{"compound": "2H-WSe2:Ru (P63/mmc, [Ru] = 6.7×10²⁰ cm⁻³, 4.17% of W sites)", "system": "bulk layered crystal, periodic neutral dopants, undoped r2SCAN+rVV10 lattice, site symmetry mm2, no SOC", "method": "r2SCAN on r2SCAN+rVV10 geometries", "remark": "not checked against measurements; another form is close in energy, and other methods may prefer it; other states lie between the host-like edges", "calculated E_g(doped) − E_g(undoped), taken between host-like band edges [eV]": 0.038}
{"compound": "crystalline InAlP2 (P-4m2) with 3.4×10²⁰ cm⁻³ of Cd impurities at 3.12% In-site occupancy", "system": "neutral dopants arranged periodically in an ordered alloy, fixed undoped r2SCAN cell, without spin-orbit interaction", "method": "DFT-r2SCAN", "remark": "the same calculation in HSE06 missed its lab check", "calculated E_g(doped) − E_g(undoped), taken between host-like band edges [eV]": -0.041}
{"compound": "4H-SiC (P63mc) at a substitutional Al doping level of 3.8×10²⁰/cm³ (0.781% of C lattice sites)", "system": "periodically repeated neutral dopants, k site coordinated by 4 Si, r2SCAN lattice constants of the pristine host, site symmetry 3m, no SOC", "method": "TASK on r2SCAN geometries", "remark": "not checked against measurements; another form is close in energy, and other methods may prefer it", "calculated E_g(doped) − E_g(undoped), taken between host-like band edges [eV]": 0.060}
{"compound": "bulk GaP (F-43m) in which 3.12% of the gallium sites are occupied by indium (impurity density 7.7×10²⁰ cm⁻³)", "system": "neutral dopants in a periodic supercell, undoped r2SCAN lattice parameters, without SOC", "method": "DFT-r2SCAN", "remark": "the same calculation in HSE06 missed its lab check", "calculated E_g(doped) − E_g(undoped), taken between host-like band edges [eV]": 0.006}
{"compound": "Si3Ge (P-4m2) with Te on 1.04% of the Si sites (3.8×10²⁰ cm⁻³)", "system": "ordered alloy, periodic array of neutral dopants, site beside 2 Si and 2 Ge, at the undoped r2SCAN lattice, site symmetry mm2, no spin-orbit coupling", "method": "DFT-r2SCAN", "remark": "the same calculation in HSE06 missed its lab check; another form is close in energy, and other methods may prefer it", "calculated E_g(doped) − E_g(undoped), taken between host-like band edges [eV]": -0.016}
{"compound": "InP (F-43m) with a substitutional nitrogen concentration of 1.2×10²¹ cm⁻³ (6.25% of the phosphorus sublattice)", "system": "neutral dopants in a periodic supercell, lattice constants fixed at the undoped r2SCAN+rVV10 values, without SOC", "method": "HSE06 on r2SCAN geometries", "remark": "this method missed its lab check", "calculated E_g(doped) − E_g(undoped), taken between host-like band edges [eV]": -0.524}
{"compound": "2H-MoSe2:Sb (P63/mmc, [Sb] = 3.2×10²⁰ cm⁻³, 1% of Se sites)", "system": "layered bulk, neutral dopants in a periodic supercell, undoped r2SCAN+rVV10 lattice parameters, without SOC", "method": "LAK on r2SCAN+rVV10 geometries", "remark": "the same calculation in HSE06 missed its lab check", "calculated E_g(doped) − E_g(undoped), taken between host-like band edges [eV]": -0.032}
{"compound": "BP (F-43m) with a substitutional germanium concentration of 1.3×10²¹ cm⁻³ (3.12% of the phosphorus sublattice)", "system": "neutral dopants in a periodic supercell, undoped r2SCAN lattice parameters, without SOC", "method": "TASK on r2SCAN geometries", "remark": "the same calculation in HSE06 missed its lab check", "calculated E_g(doped) − E_g(undoped), taken between host-like band edges [eV]": -0.119}
{"compound": "cubic ZnS (F-43m) with I on 3.12% of the S sites (8.0×10²⁰ cm⁻³)", "system": "periodic array of neutral dopants, at the undoped r2SCAN lattice, no spin-orbit coupling", "method": "HSE06 on r2SCAN geometries", "remark": "this method missed its lab check", "calculated E_g(doped) − E_g(undoped), taken between host-like band edges [eV]": -0.091}
{"compound": "bulk InSb (F-43m) in which 1.56% of the indium sites are occupied by beryllium (impurity density 2.3×10²⁰ cm⁻³)", "system": "neutral dopants in a periodic supercell, lattice constants fixed at the undoped r2SCAN+rVV10 values, without SOC", "method": "DFT-r2SCAN", "remark": "the same calculation in HSE06 missed its lab check", "calculated E_g(doped) − E_g(undoped), taken between host-like band edges [eV]": 0.015}
{"compound": "Si3Ge (space group P-4m2) with substitutional P occupying 1.04% of the Si sublattice (3.8×10²⁰ atoms/cm³)", "system": "ordered alloy, neutral-dopant supercell, site adjacent to 4 Si atoms, cell held at the pristine r2SCAN lattice, -42m point symmetry at the site, spin-orbit coupling omitted", "method": "TASK on r2SCAN geometries", "remark": "the same calculation in HSE06 missed its lab check; another form is close in energy, and other methods may prefer it", "calculated E_g(doped) − E_g(undoped), taken between host-like band edges [eV]": -0.011}
{"compound": "2H-MoS2:Br (P63/mmc, [Br] = 7.7×10²⁰ cm⁻³, 2.08% of S sites)", "system": "bulk, neutral dopants in a periodic supercell, pristine r2SCAN+rVV10 lattice constants, 3m site symmetry, SOC neglected", "method": "LAK on r2SCAN+rVV10 geometries", "remark": "not checked against measurements; another form is close in energy, and other methods may prefer it", "calculated E_g(doped) − E_g(undoped), taken between host-like band edges [eV]": -0.048}